Task: estimate the PBEsol result for orthorhombic In2Ga3AlAs6 (space group C222) (+3% biaxial strain in the (001) plane, other dimensions held).
Answer: average of the two in-plane principal stresses (tension taken as positive) 3.689 GPa

Q: What does r2SCAN give for cubic RhPtNiGa (space group F-43m) (+2.25% biaxial strain in the (110) plane)?
A: The average of the two in-plane principal stresses (tension taken as positive) is 5.745 GPa.

Q: What does PBEsol give for rhombohedral Ba3Sc4O9 (space group R-3) (-2% biaxial strain in the (0001) plane)?
A: The average of the two in-plane principal stresses (tension taken as positive) is -6.270 GPa.

Q: What does r2SCAN give for tetragonal GeSiC (space group I-4m2) (+3% biaxial strain in the (001) plane, other dimensions held)?
A: The average of the two in-plane principal stresses (tension taken as positive) is 8.848 GPa.

Task: estimate the r2SCAN result for CrMn2Co (space group Fm-3m) (+2.4% biaxial strain in the (110) plane, other dimensions held).
Answer: average of the two in-plane principal stresses (tension taken as positive) 2.394 GPa

Q: What does mBEEF give for InBi (space group P4/nmm) (+2.4% biaxial strain in the (110) plane)?
A: The average of the two in-plane principal stresses (tension taken as positive) is 0.931 GPa.

Q: What does PBEsol give for orthorhombic PbMgSn3Se2Te3 (space group Amm2) (+0.5% biaxial strain in the (001) plane)?
A: The average of the two in-plane principal stresses (tension taken as positive) is 0.669 GPa.

Q: What does HSE06 give for tetragonal LaNd2SnO (space group P4/mmm) (+1% biaxial strain in the (001) plane)?
A: The average of the two in-plane principal stresses (tension taken as positive) is 1.383 GPa.

Task: estimate the PBEsol result for trigonal HgAsSb (space group P3m1) (+2% biaxial strain in the (0001) plane, other dimensions held).
Answer: average of the two in-plane principal stresses (tension taken as positive) 2.038 GPa

Task: estimate the HSE12 result for tetragonal MgSc2Fe (space group P4/mmm) (+2% biaxial strain in the (001) plane).
Answer: average of the two in-plane principal stresses (tension taken as positive) 3.204 GPa

Task: estimate the PBEsol result for trigonal MgCdZn4O6 (space group P3) (+3% biaxial strain in the (0001) plane, other dimensions held).
Answer: average of the two in-plane principal stresses (tension taken as positive) 7.927 GPa

Task: estimate the HSE06 result for rhombohedral Au5Sn (space group R32) (+3% biaxial strain in the (0001) plane).
Answer: average of the two in-plane principal stresses (tension taken as positive) 2.079 GPa

Q: What does r2SCAN give for trigonal SrRuFeO6 (space group P-31c) (-4.5% biaxial strain in the (0001) plane)?
A: The average of the two in-plane principal stresses (tension taken as positive) is -12.32 GPa.

Task: estimate the rVV10 result for tetragonal LaCoGe (space group P4/nmm) (-0.75% biaxial strain in the (001) plane).
Answer: average of the two in-plane principal stresses (tension taken as positive) -0.960 GPa

Task: estimate the PBEsol result for tetragonal SrCu2O2 (space group I4_1/amd) (+1.5% biaxial strain in the (110) plane) (remark: doubtful: two programs disagree under PBEsol).
Answer: average of the two in-plane principal stresses (tension taken as positive) 1.816 GPa

Q: What does r2SCAN give for Pb4SSe2Te (space group F222) (+3% biaxial strain in the (110) plane, other dimensions held)?
A: The average of the two in-plane principal stresses (tension taken as positive) is 3.042 GPa.

Task: estimate the PBEsol result for trigonal In6N4PAs (space group P3m1) (-1% biaxial strain in the (0001) plane).
Answer: average of the two in-plane principal stresses (tension taken as positive) -1.769 GPa

Task: estimate the r2SCAN result for monoclinic Cd5SSeTe3 (space group Cm) (+4.5% biaxial strain in the (001) plane).
Answer: average of the two in-plane principal stresses (tension taken as positive) 1.813 GPa

Task: estimate the r2SCAN result for FeCo2Ni (space group I-4m2) (-1.6% biaxial strain in the (001) plane).
Answer: average of the two in-plane principal stresses (tension taken as positive) -2.534 GPa

Q: What does PBEsol give for triclinic Fe3AlInSi3 (space group P-1) (+2% biaxial strain in the (001) plane, other dimensions held)?
A: The average of the two in-plane principal stresses (tension taken as positive) is 7.384 GPa.

Q: What does LDA give for CoAg (space group R-3m) (-0.8% biaxial strain in the (0001) plane)?
A: The average of the two in-plane principal stresses (tension taken as positive) is -3.095 GPa.

Q: What does PBEsol give for monoclinic Ba2LaTaO6 (space group P2_1/c) (+2.4% biaxial strain in the (010) plane, other dimensions held)?
A: The average of the two in-plane principal stresses (tension taken as positive) is 6.485 GPa.

Task: estimate the r2SCAN result for rhombohedral Cu3Ag3In2 (space group R-3m) (+3% biaxial strain in the (10-10) plane).
Answer: average of the two in-plane principal stresses (tension taken as positive) 2.465 GPa

Task: estimate the r2SCAN result for monoclinic SiO2 (space group P2_1/c) (-2% biaxial strain in the (001) plane) (remark: doubtful).
Answer: average of the two in-plane principal stresses (tension taken as positive) -0.917 GPa